AgIn2NiBi2 (space group F222) | r2SCAN+rVV10 | average volume per atom: 22.2 Å3/atom
LaPt2Sn2 (space group I4/mmm) | PBEsol | intrinsic resistivity at 300 K: 16.2 μΩ·cm
NaZnTeH (space group R-3m) | rev-vdW-DF2 | harmonic mean of the directional hole effective masses: 0.927 m0
kotulskite (PdTe) (space group P63/mmc), +2.4% uniaxial strain along [1-100] | LDA (remark: doubtful) | ⟨vF⟩: 5.881 10⁵ m/s